Task: estimate the hybrid DFT (HSE06) result for a neutral missing C atom in hexagonal Ti4SnC2Se in No. 187 (32-atom host supercell, chemical potentials taken from the elemental phases) (remark: doubtful: it includes the strain energy of another functional's geometry).
Answer: defect formation energy 3.3 eV

Task: estimate the DD-r2SCANH result for trigonal Pb3Hf2SnO9 in No. 156.
Answer: calculated maximum bandgap in the neighbourhood of the Fermi energy 4.761 eV and calculated HOMO-LUMO gap 4.761 eV

Task: estimate the MACE-MPA-0 (machine-learned potential) result for orthorhombic LaCo2GeN in No. 63.
Answer: formation enthalpy -0.7 eV per atom

Task: estimate the PET-OMAD-S+D3(BJ) (machine-learned potential) result for Si substituting for Ga (site 1 of 3) in In3Ga3Al2Sb8 in Cm (1 in 9).
Answer: ΔE_sub 0.8 eV

Q: What does DFT (PBEsol) give for PtNi3Al4 in I4/mmm?
A: The lowest q = 0 optical phonon frequency ν_opt (minus sign if imaginary) is 103.0 cm^-1.

Q: What does hybrid DFT (HSE06) give for Ag4SnSiS2Te4 in Cm?
A: The volume per atom is 29 Å^3/atom.

Q: What does DFT (r2SCAN) give for orthorhombic LaCoC2 in No. 38?
A: The a is 3.937 Å, the lattice parameter b is 4.529 Å and the cell length c is 6.108 Å.

Q: What does DFT (r2SCAN) give for Si at the P position (site 2 of 3) in monoclinic Ga7NP3As3 in No. 8 (1 out of 9)?
A: The ΔE_sub is 1.9 eV.

Task: estimate the DFT (PBEsol) result for a neutral missing P atom (site 1 of 5) in trigonal Ga3Al3P5Sb in No. 156 (36 atoms per supercell).
Answer: electronic DOS in a window of about ±0.4 eV centered on the Fermi energy 0.173 states/eV per atom

Task: estimate the DFT (PBEsol) result for a (001)-cut slab of Ti2TaNb8 (thickness: approx. 12 Å, indexing: ordered cell, substitution: Zr for outermost Nb).
Answer: electronic DOS in a window of about ±0.2 eV centered on the Fermi energy 1.463 states/eV per atom

Task: estimate the DFT (r2SCAN) result for H at the O position in scheelite-type SrMoO4 (x_H = 6.25%) (remark: doubtful: differences from other cells or methods may come from unequal k-meshes, smearings or other settings).
Answer: highest spin moment of any atom 0.448 Bohr magnetons

Task: estimate the hybrid DFT (HSE06) result for a neutral Pd-on-Te antisite in Cs2PdSeTe in Imm2 (35-atom cell, from the pure elements) (remark: doubtful: it includes the strain energy of another functional's geometry).
Answer: defect formation energy 2.4 eV

Q: What does r2SCAN+SOC give for Ga at the Zn position (site 2 of 4) in rhombohedral Mg3AuZn8 in No. 160 (x_Ga = 3.12%)?
A: The electronic DOS in a window of about ±0.4 eV centered on the Fermi energy is 0.249 states/eV per atom.

Task: estimate the hybrid DFT (HSE06) result for a neutral missing I atom (site 1 of 2) in a sheet of ZrI2 (36 atoms per supercell).
Answer: VBM depth below vacuum 4.2 eV

Task: estimate the DFT (PBEsol) result for the (100) face of tetragonal LaPtGe3 in No. 107 (6.7 Å thick).
Answer: workfunction 4.1 eV

Q: What does DFT (LDA) give for Ge substituting for Sb (5-fold site) in a sheet of InSb2S4F (1 in 8)?
A: The cell spin magnetic moment is 0.995 Bohr magnetons and the highest spin moment of any atom is 0.156 Bohr magnetons.

Q: What does HISS give for a neutral missing F atom in tetragonal SrZnSbF in No. 129 (32 atoms per supercell) (remark: doubtful: the moment doesn't fit the electron count, so bands are partly filled on this k-mesh)?
A: The calculated HOMO-LUMO gap is 0.000 eV, the cell spin magnetic moment is 0.750 Bohr magnetons and the highest spin moment of any atom is 0.023 Bohr magnetons.

Q: What does MACE-MPA-0 (machine-learned potential) give for orthorhombic La3Au2 in No. 69?
A: The C44 is 18.15 GPa, the isotropic Poisson ratio (VRH) is 0.331, the longitudinal wave velocity of the polycrystalline aggregate is 2.779 km/s, the polycrystalline transverse sound velocity is 1.398 km/s and the Debye temperature from elastic constants is 151.9 K.

Task: estimate the hybrid DFT (HSE06) result for Sb at the Pb position (site 7 of 7) in monoclinic Pb7S4Se3 in No. 8 (1 out of 21) (remark: doubtful: it includes the strain energy of another functional's geometry).
Answer: ΔE_sub 1.6 eV

Task: estimate the hybrid DFT (HSE06) result for the (100) face of orthorhombic KSrBr3 in No. 63 (8.8 Å thick).
Answer: calculated band-gap energy 4.7 eV

Task: estimate the HISS+SOC result for the (010) face of monoclinic BeCdHgTe3 in No. 8 (8.7 Å thick).
Answer: EA 3.4 eV

Q: What does hybrid DFT (HSE06) give for the (001) face of tetragonal Au4Cu in No. 139 (9.7 Å thick)?
A: The calculated band-gap energy is 0.0 eV.

Q: What does r2SCAN+SOC give for tetragonal YCu4P2 in No. 136?
A: The electronic DOS in a window of about ±0.4 eV centered on the Fermi energy is 0.238 states/eV per atom.

Task: estimate the hybrid DFT (HSE06) result for Nb at the Hf position in monoclinic CaY2HfP4 in No. 10 (1 out of 4).
Answer: electronic DOS in a window of about ±0.4 eV centered on the Fermi energy 0.124 states/eV per atom